At the PBEsol on HSE06 geometries level, a beryllium atom occupying an indium lattice site in c-In<sub>2</sub>O<sub>3</sub> (charge +1, spin 1, on the In site with 6 O at a mean 2.19 Å, about C1 symmetry, nucleus: In with 6 O at 2.11 to 2.20 Å, 2.17 Å from the atom with the most spin) (remark: a lower, rearranged state exists) shows an indium-115 quadrupole coupling constant eQV_zz/h of -128 MHz and a ∫(ρ↑ − ρ↓) dV over the atom's Voronoi cell of -0.007 electrons.